Computed values

At the r²SCAN+U level, In2O5V (Pna2_1) shows a local magnetic moment on V of 0.75 μB.